DFT results

When polar orthorhombic (Pca21) ZrO2 with Al on 3.12% of the cation sites, Gd on 3.12% of the cation sites and compensating vacancies on 1.56% of the O sites (stress-free, one quasi-random Zr30AlGdO63 cell, uniform polarization reversal with oxygen crossing the cation planes, through Pbcm) is calculated with r2SCAN+rVV10, the mean anion displacement relative to the cations is 0.755 Å and the path-averaged effective charge of an anion is -2.00 e.
We ran r²SCAN on interstitial B at the coincidence interface of Al3Sc(111) with Ru(0001) (one solute atom per 0.87 nm², matched at 3:13 surface cells, rotated by 16.1°, Ru strained by 2.7% and 2.7%) (remark: not checked against measurements; an idealized interface, with no sites tried inside the Ru; the conductor would break within itself first) and found that its surface segregation energy of an interstitial solute from bulk Al3Sc onto the Al3Sc fracture surface (< 0 when bound) is -1.04 eV.